Calculated properties

| compound | case | theory | shortest bond from adsorbate B to surface Ta [Å] |
|---|---|---|---|
| B2H6 on the bare tantalum (110) surface | coverage 0.81 per nm², reacted: split into 2 × BH2 (on Ta) and 2 × H (on Ta), 4 B-H bonds opened | vdW-DF2 | 2.32 |